InHf4N3 (P63/mmc), neutral vacant nitrogen site (Va_N), in the nitrogen-rich limit by LDA → formation enthalpy 4.1 eV
(010) YAlGe surface (Cmcm) by r2SCAN → γ_surf 1.3 J m-2